DFT results

HSEsol run on RbAuSe (Cmcm), Pb incorporated on the Au sublattice (PbAu), 1/8 substitution finished: calculated widest gap near the Fermi level = 1.109 eV, calculated gap between filled and empty levels = 0.744 eV, net spin moment of the cell = 1 μB, largest spin moment on one atom = 0.220 μB
HSE06 run on Pb2SeTe (R3m), (11-20) surface, 8.7 Å film finished: electron affinity = 3.2 eV